First-principles data

1. elementary step Ru(CH2CHCH2)2* + O* → Ru(CH2CHCH2)* + CH2CHCH2O* on Ru(0001): rev-vdW-DF2 (remark: this method missed its lab check; the saddle is only one stage's, and another may be higher; a lower path, on which other bonds change too, may exist; the barrier may be far too high, as the path may not begin at the reactant's lowest pose; DFT didn't follow the whole path) Ea relative to separately adsorbed reactants 2.44 eV
2. reaction AlI* + H* → Al* + HI* on Al/Cu-terminated η2-CuAl(001) (axes b < c < a): rev-vdW-DF2 (remark: this method missed its lab check; the path's real top is probably higher; probably too high; only an estimate, as no saddle converged) Ea relative to separately adsorbed reactants 1.64 eV
3. step MoI4* + H* -> MoI3* + HI* on Si-terminated tetragonal MoSi2(112) at 7.3 H per nm² precoverage, 1.24 nm² surface supercell: rev-vdW-DF2 (remark: this method missed its lab check on clean surfaces' barriers; the surface itself rearranges; the layer rearranges into a higher form than its reference, and a lower one may exist; it may split as it lands; only an estimate, as no saddle converged) Ea relative to separately adsorbed reactants 2.08 eV
4. the reaction NH3* + F* → NH2* + HF* on Ni/Si-terminated NiSi(010) (axes b < a < c): r2SCAN+rVV10//rev-vdW-DF2 (remark: the same calculation in rev-vdW-DF2 missed its lab check) Ea relative to separately adsorbed reactants 1.86 eV
5. elementary step CH2CHCH(CH2)O* + O* → CH2CCH(CH2)O* + OH* on Ir(100): RPBE//rev-vdW-DF2 Ea relative to separately adsorbed reactants 1.24 eV
6. TiCl4* + SiI3* → TiCl3* + SiClI3* over Si-terminated C49 TiSi2(021), with the axes ordered a < c < b: r2SCAN+rVV10//rev-vdW-DF2 (remark: the same calculation in rev-vdW-DF2 missed its lab check; the surface itself rearranges; an adsorbate has partly split; close to its periodic image, so may depend on the cell's size; DFT didn't follow the whole path) Ea relative to separately adsorbed reactants 0.35 eV
7. the reaction ZrCp2Cl2* + Al(N(CH3)2)2* → ZrCp2Cl* + Al(N(CH3)2)2Cl* on Al-terminated D023-ZrAl3(110): rev-vdW-DF2 (remark: this method missed its lab check) Ea relative to separately adsorbed reactants 0.52 eV
8. the reaction BH3* + I* → BH2* + HI* on Mo(110) precovered with 6.2 I per nm², 1.12 nm² cell: r2SCAN+rVV10//rev-vdW-DF2 (remark: the same calculation in rev-vdW-DF2 missed its lab check on clean surfaces' barriers; the barrier may be too high, as the path starts above the reactants' lowest state) Ea relative to separately adsorbed reactants 2.20 eV, reverse activation barrier from the separately adsorbed products 0.32 eV
9. reaction Hf(NH2)Cp2Cl* + H* → Hf(NH2)Cp2* + HCl* on Hf/N-terminated HfN(100): optB88-vdW//rev-vdW-DF2 (remark: the same calculation in rev-vdW-DF2 missed its lab check; the path may rise further; the barrier may be far too high, as the path may not begin at the reactant's lowest pose; only an estimate, as no saddle converged; a reactant or product has no intact minimum) Ea relative to separately adsorbed reactants 4.10 eV
10. reaction TaCp2* + H* → Ta(Cp)* + CpH* on N-terminated ε-TaN(10-11): rev-vdW-DF2 (remark: this method missed its lab check; the barrier may be far too high, as the path may not begin at the reactant's lowest pose) Ea relative to separately adsorbed reactants 3.30 eV
11. surface reaction Si3H8* + Cl* ⟶ SiH3SiH2SiH2* + HCl* over Si-terminated NbSi2(10-12) with 9.1 nm⁻² of preadsorbed Cl, 1.53 nm² surface supercell: r2SCAN+rVV10//rev-vdW-DF2 (remark: the same calculation in rev-vdW-DF2 missed its lab check on clean surfaces' barriers; the surface itself rearranges; an adsorbed state may be short-lived; it may split as it lands; the layer rearranges into a higher form than its reference, and a lower one may exist; the layer has a lower arrangement that the search missed; the barrier may be too high, as the path starts above the reactants' lowest state; the search may have missed a lower arrangement of the layer; may include a further rebuilding of the surface) Ea relative to separately adsorbed reactants 2.68 eV
12. formation of Al(N(CH3)2)3Cl* and RuCl3* from Al(N(CH3)2)3* and RuCl4* on the Al/Ru termination of RuAl(110): rev-vdW-DF2 (remark: this method missed its lab check; further bonds break past the saddle) Ea relative to separately adsorbed reactants 1.06 eV